Calculated properties

compound  system  theory  remark  binding energy Eb of the tantalum 4f7/2 level with respect to the Fermi energy after calibration to one experimental line [eV]
bare cubic TaN(100), distorted  surface Ta atom (bonded to 5 N, and to Cl of the adsorbate; 0.6 Å below the adsorbate-free surface's top heavy atom; one of 2 alike) beside intact adsorbed AlCl3, coverage 0.65 per nm²  r2SCAN ΔSCF on r2SCAN+rVV10 geometries  its lab check passed, but had no case like this; the thin slab distorts; the surface is metastable, as it has a lower form; the slab is probably too thin, so it may be 0.4 eV off; its calibration, in a metal, may not carry over  23.91